PdCo2Si6 (space group P-3m1), (10-10) surface, 13.1 Å film | PBEsol | density of states within about 0.2 eV of the Fermi energy 0.364 states/eV per atom
Ga2Ca, (10-10)-oriented film, roughly 8 Å in thickness, outermost Ga sites occupied by Al | PBEsol (remark: doubtful) | density of states within about 0.2 eV of the Fermi energy 0.697 states/eV per atom
NiCoIrSi6 (space group I4mm) | PBE | density of states within about 0.2 eV of the Fermi energy 0.277 states/eV per atom
Au3In (space group Pmmn), (100) surface, 4.7 Å film | LDA | density of states within about 0.2 eV of the Fermi energy 0.360 states/eV per atom
Sn8AuPd(010) slab (space group C222), 11.6 Å thick film | PBEsol (remark: doubtful) | density of states within about 0.2 eV of the Fermi energy 0.451 states/eV per atom
NiFeB(010) slab (space group Ima2), 5.0 Å thick film | LDA | density of states within about 0.2 eV of the Fermi energy 0.978 states/eV per atom | spin polarization ratio near the Fermi energy -53.76 % | highest spin magnetic moment among all atomic sites 2.722 Bohr magnetons
Mg3Cd (space group P63/mmc) | PW91 | density of states within about 0.2 eV of the Fermi energy 0.317 states/eV per atom
Sn2CuCoNb2(11-20) slab (space group P3m1), 4.3 Å thick film | PBE | density of states within about 0.2 eV of the Fermi energy 0.970 states/eV per atom